When an Al–Al defect pair (Al_{Ga}–Al_{Zn}) in monoclinic ZnGaInO4 (space group P2/m, #10) (Ga and Zn ordered in rows, charge +1, atom: Al with 5 O at 1.79 to 2.22 Å, part of the defect) is calculated with DFT (r2SCAN), the ground-state q_Bader(Al) is 2.50 e.

When the gas-phase dissociative electron attachment e⁻ + Al(SH)3 → Al(SH)2⁻ + SH is calculated with CCSD(T)//ωB97X-D3(BJ) (remark: not checked against measurements), the thermochemical threshold Eth(0 K) is 1.94 eV.

We ran DFT (r2SCAN) on the asymmetric 45.0° tilt grain boundary about [110], (-2 2 7)/(-5 5 3) in bcc Mo and found that its interface excess volume per area is 0.26 Å and its nearest-neighbor Mo-Mo distance (shortest) is 2.40 Å.

We ran rev-vdW-DF2 on solid Gd(C8H17N2)3 (C8H17N2 has SMILES CC[N-]C(C)=NC(C)(C)C) (P21/c molecular crystal with 4 formula units in the primitive unit cell) and found that its average gadolinium–nitrogen bond length is 2.407 Å, its shortest intermolecular H···H distance is 2.06 Å, its minimum intermolecular C–H distance is 2.81 Å and its minimum intermolecular N–H distance is 2.83 Å.

We ran r2SCAN+rVV10//rev-vdW-DF2 on scission of chemisorbed Ru(CO) into adsorbed Ru and adsorbed CO on Al-terminated RuAl(100) (remark: this method puts whole depositions too far uphill) and found that its energy of reaction with all species adsorbed separately is 1.49 eV.

We ran r2SCAN ΔSCF on r2SCAN+rVV10 geometries on a Cl atom (in Cl3Hf; bonded to Hf; one of 3 alike) of the adsorbed product of the step HfCl4 → HfCl3* + Cl* on bare Al(111) (coverage 0.91 per nm²) (remark: its lab check passed, but had no case like this; the product may have lower forms) and found that its Cl 2p3/2 core-electron binding energy (CEBE) from EF on a scale anchored to one measured line is 198.76 eV.

We ran r2SCAN + Boltzmann transport with a constant mean free path on Ba3Ge2N2 (space group P21/m) (r2SCAN structure, axes b < a < c) (remark: this method missed its lab check; without dispersion, so weakly bound layers or chains may lie too far apart; so anisotropic that a polycrystal's value can lie far from the mean; numerically unsure, as it hardly conducts in one direction) and found that its Hall carrier density at 295 K from the absolute value of the average Hall coefficient is 0.989 ×10²² cm⁻³.

When a substitutional Si impurity at the P site (Si_{P}) in cubic BP (defects of charge -1 at 1 × 10²⁰ cm⁻³, no scattering by free electrons or holes) is calculated with HSE06 (partly with r2SCAN force constants) + T-matrix and Boltzmann transport (remark: the same calculation in r2SCAN missed its lab check on dopants that give free carriers; the change in the bonds probably reaches beyond the atoms calculated), the average rate of phonon scattering by defects at 1.5 THz from bond-stiffness changes alone is 0.0015 ns⁻¹, the average rate of phonon scattering by defects at 2 THz from bond-stiffness changes alone is 0.0047 ns⁻¹, the average rate of phonon scattering by defects at 3 THz from bond-stiffness changes alone is 0.024 ns⁻¹, the average rate of phonon scattering by defects at 4 THz from bond-stiffness changes alone is 0.088 ns⁻¹, the average rate of phonon scattering by defects at 6 THz from bond-stiffness changes alone is 1.1 ns⁻¹ and the average rate of phonon scattering by defects at 8 THz from bond-stiffness changes alone is 9.4 ns⁻¹.

When the N-transfer step from adsorbed CH3N to the Ru(10-15) surface, CH3N* → CH3* + N* is calculated with harmonic transition-state theory on optB88-vdW//rev-vdW-DF2 (remark: the same calculation in rev-vdW-DF2 missed its lab check on barriers), the 200 °C forward rate constant, log10(k/s⁻¹) is -0.2, the 300 °C forward rate constant, log10(k/s⁻¹) is 2.2, the 400 °C forward rate constant, log10(k/s⁻¹) is 3.9 and the log10 of the site-normalized backward rate constant in s⁻¹ at unit coverages, 300 °C is -2.8.

When amorphous indium gallium zinc oxide (In:Ga:Zn = 5:1:6 in atomic ratio) with interstitial hydrogen (q = +1, hydroxyl site: O coordinated by Zn (2.06 Å), Zn (2.11 Å), In (2.25 Å), next O 1.63 Å away from H) is calculated with DFT (r2SCAN) (remark: a learned potential made the glass; this method's wavenumbers just missed their lab check), the harmonic ν(O-H) is 2999 cm-1, the r(O–H) is 1.001 Å and the net Bader charge of H is 0.61 e.

We ran LAK on r2SCAN geometries on a Ga atom (neighbours O at 1.81, 1.82 and 1.93 Å; nearest metal Ga at 2.65 Å; 1.89 Å from the defect) with the most spin in its sphere at an O vacancy holding one H (charge 0; as H on metal; the missing O was bonded to 1 In, 2 Ga and 1 Zn; nearest metals Ga at 1.7 Å, Ga at 1.9 Å, Zn at 1.9 Å, In at 2.6 Å and Ga at 3.2 Å) in amorphous In-Ga-Zn oxide (In:Ga:Zn = 1:3:6) (remark: a learned potential made the glass; this form is never the stable one in HSE06) and found that its l = 0 component of the spin population in the atom's PAW augmentation sphere is 0.057 electrons, its α minus β p-electron population in the atom's PAW sphere is 0.089 electrons and its on-site d spin population (PAW sphere) is 0.014 electrons.

We ran r2SCAN + Boltzmann transport with a constant mean free path on tetragonal Pd2BaSb2 (space group P4/nmm, #129) (r2SCAN-relaxed structure) (remark: this method missed its lab check; the bands' parts of the mean Hall coefficient nearly cancel, so unequal scattering could change even its sign; so anisotropic that a polycrystal's value can lie far from the mean) and found that its low-field ordinary Hall constant at 295 K for a field applied along the a direction (positive if hole-like) is 2.22 ×10⁻¹⁰ m³/C, its ordinary part of the weak-field Hall coefficient at 295 K for H//c (RH < 0 if electron-like) is -1.66 ×10⁻¹⁰ m³/C and its direction-averaged initial slope dρ_H/dB of the ordinary Hall resistivity at 295 K (negative if electron-like) is 0.928 ×10⁻¹⁰ m³/C.